Simulation summary

1. Be1 Ir2 Si1 U1 [P4/nmm, no. 129]: r²SCAN density 14.02 g/cm³, energy above competing phases -19 meV/atom, cohesive energy 6.47 eV/atom, states at Fermi level 0.37 per eV per atom
2. tetragonal BaCN2: HSE06 volume 16 Å³ per atom
3. As2 Ca1 Pt4 [P4_2/mnm, no. 136]: r²SCAN net moment 0.0 μB per atom
4. Ac3 Ga1 O6 [P2_1/c, no. 14]: HSE06 theoretical least direct gap 5.23 eV, density 8.96 g/cm³
5. Cu2 Mg1 Ti1 [I4/mmm, no. 139]: r²SCAN volume 14 Å³ per atom
6. Cu5 Fe1 S12 [P2/m, no. 10], spin polarisation off: PBE energy of formation -0.2 eV per atom
7. Na1 O1 [P-62m, no. 189]: PBE shear modulus 29.2 GPa, Young's modulus 73 GPa
8. Li1 Na1 Pt1 Zn1 [F-43m, no. 216]: r²SCAN net moment 0.0 μB per atom
9. Ca2Zn2HfN4 [R-3m]: HSE06 theoretical least direct gap 2.48 eV
10. Ba3 Mg1 O9 Re2 [P-3m1, no. 164]: r²SCAN net moment 0.0 μB per atom
11. Mn1 Ni1 O6 Te2 [P2_1/c, no. 14]: r²SCAN+U volume 12 Å³ per atom
12. Cl1 F4 Rb1 [I4/mcm, no. 140]: r²SCAN+rVV10 density 3.02 g/cm³, energy above competing phases 13 meV/atom, cohesive energy 2.54 eV/atom
13. chalcopyrite CuGaS2: r²SCAN+rVV10 energy given off on taking up O2 4.17 eV per molecule, mass that the first step takes up as O2 6.1 %
14. Ba1 N2 Si1 [C2/c, no. 15]: r²SCAN+rVV10 net moment 0.0 μB per atom
15. Ge1 Os2 W1 [Fm-3m, no. 225]: r²SCAN volume 15 Å³ per atom
16. Cr1 Ir1 Si2 V4 [Pm, no. 6]: r²SCAN net moment 0.0 μB per atom